Computed values

Hf2Se4Br3Cl [#1] was studied in vdW-DF-cx (remark: doubtful: it includes the strain energy of another functional's geometry), where its formation enthalpy equals -1.27 eV atom⁻¹. Within r2SCAN, Co2P2SeS [#4] is found to have a static ε_r of 22.0. Al2MgSe3S [#8] was studied in HSE06+BSE, where its BSE refractive index at 589 nm equals 2.439. Within MACE-MPA-0 (machine-learned potential), Al5PtZn [#123] is found to have a C44 of 9.66 GPa, a Hill-averaged Poisson ratio of 0.412, a v_L (polycrystal) of 4.582 km s⁻¹, a speed of sound (shear waves, polycrystal) of 1.771 km s⁻¹ and a Debye temperature Θ_D from the average sound velocity of 232.7 K. Within HISS, VCoO3 [#63] is found to have a lowest zone-center optical phonon frequency (negative if imaginary) of 84.32 cm⁻¹. Within optB88-vdW, InAgPtSc [#216] is found to have a V/N of 18.7 Å^3/atom. Within M06-SX, Zn2K3RbAs2H2 [#6] ([001] axis strained uniaxially by -3.6%) is found to have a calculated electronic band gap of 2.34 eV. orpiment (As2S3) [P21/c] was studied in r2SCAN+D3(BJ), where its avg. distance from As to its 3 NNs equals 2.277 Å. Within PET-OMAD-S (machine-learned potential), CuAuSn [I4/mmm] (+1.5% biaxial strain in the (001) plane) is found to have a V/N of 17.9 Å^3/atom. TiIrPtCo [Pmmm] was studied in PBEsol, where its electronic DOS in a window of about ±0.2 eV centered on the Fermi energy equals 0.625 states/eV per atom, its average v_F equals 3.984 10⁵ m/s, its Hill-averaged shear modulus G_H equals 168.7 GPa, its Young's modulus (Voigt–Reuss–Hill average) equals 421.2 GPa, its Hill-averaged Poisson ratio equals 0.248 and its v_L (polycrystal) equals 5.717 km s⁻¹. Within r2SCAN+D3(BJ), Bi4CaSr3K2Rb2 [#42] is found to have a formation enthalpy of -0.86 eV atom⁻¹. Mg5SrP4 [#164] was studied in PBEsol, where its C13 equals 31.58 GPa, its C33 equals 102.7 GPa, its C44 equals 38.22 GPa, its Hill-averaged Poisson ratio equals 0.262, its v_L (polycrystal) equals 6.361 km s⁻¹ and its speed of sound (shear waves, polycrystal) equals 3.611 km s⁻¹. CuCo2Ti3 [#123] (+3% biaxial strain parallel to (001), zero out-of-plane strain) was studied in PET-OMat-S (machine-learned potential) (remark: without LO-TO splitting), where its ω_max(Γ) equals 263 cm⁻¹. Within r2SCAN, CsRbLiRhBr6 [P3m1] (+3% biaxial strain in the (11-20) plane) is found to have a calculated minimum vertical band gap of 1.866 eV. Within PET-MAD-S 1.6 (machine-learned potential), RuWN2 [#156] (remark: doubtful: it relaxed to a cell whose proportions differ from the given one's by over 8%) is found to have a Hill-averaged shear modulus G_H of 53.61 GPa, a Young's modulus (Voigt–Reuss–Hill average) of 150.8 GPa, a C11 of 299.9 GPa, a C12 of 221.1 GPa, a C13 of 236.8 GPa and a C33 of 511.1 GPa. Within PBEsol, Sn2AlGaFe4 [#47] is found to have a calculated electronic band gap of 0.00 eV. Within r2SCAN, PbBaGe2O6 [#225] (remark: without LO-TO splitting) is found to have an ω_max(Γ) of 716 cm⁻¹. Within optPBE-vdW, AgMgCsO2 [#67] is found to have a hole effective mass m_h* harmonically averaged over directions of 0.742 mₑ. NbSc2KO6 [#146] was studied in r2SCAN, where its calculated density equals 4.124 g/cm3, its average distance from each atom to its closest neighbor equals 2.051 Å, its length of lattice vector a equals 5.481 Å, its c-axis lattice parameter equals 14.76 Å and its average Sc-site bond length (6 nearest neighbors) equals 2.136 Å. Within MACE-MPA-0 (machine-learned potential), AuBiOTe [P4/nmm] is found to have a Hill-averaged shear modulus G_H of 23.34 GPa, a Young's modulus (Voigt–Reuss–Hill average) of 62.92 GPa, a C11 of 112.4 GPa, a C12 of 61.27 GPa, a C13 of 51.51 GPa and a C33 of 81.04 GPa. ZrMgF6 [#12] was studied in SevenNet-0 (machine-learned potential) (remark: doubtful), where its formation enthalpy equals -3.64 eV atom⁻¹. Within PBEsol+D3(BJ), AlGaB2P4 [#38] ((001) biaxial strain, ε = -3%) is found to have a lowest zone-center optical phonon frequency (negative if imaginary) of 82.52 cm⁻¹. Within PBEsol, AlCd2AgSe4 [#121] is found to have an electron band mass of 0.09 mₑ. Cd3Be3S5Te [P3m1] was studied in SevenNet-0 (machine-learned potential), where its V/N equals 21.1 Å^3/atom. Within SG4, MgAgSr2 [#123] is found to have a V/N of 32.1 Å^3/atom. Within PET-MAD-S 1.6 (machine-learned potential), Zn2CdSeTe2 [#156] is found to have a Hill-averaged shear modulus G_H of 19.65 GPa, a Young's modulus (Voigt–Reuss–Hill average) of 51.51 GPa, a C11 of 72.81 GPa, a C12 of 28.77 GPa, a C13 of 29.78 GPa and a C33 of 87.53 GPa. Within HSE06, Pb2ZnSnTe4 [R-3m] (on the lattice of Pb2CdSnTe4) (remark: doubtful) is found to have a calculated minimum vertical band gap of 0.761 eV. Ag2B2SSe3 [#5] was studied in HSE06, where its calculated electronic band gap equals 2.56 eV. Ga2Zn2O5 [#160] ((10-10) biaxial strain, ε = -1.5%) was studied in PBEsol, where its strain energy per atom equals 3.407 meV atom⁻¹ and its average in-plane stress (tensile positive) equals -3.324 GPa. Within r2SCAN, TlBaS6I [#187] is found to have a V/N of 32.6 Å^3/atom. Mn2Cd2SeTe3 [#156] (lattice fixed to that of Cd2Zn2SeTe3) was studied in r2SCAN, where its average distance from each atom to its closest neighbor equals 2.673 Å and its average Mn-site bond length (4 nearest neighbors) equals 2.662 Å. CdLiPTe4 [#82] was studied in HSE06, where its calculated minimum vertical band gap equals 1.885 eV.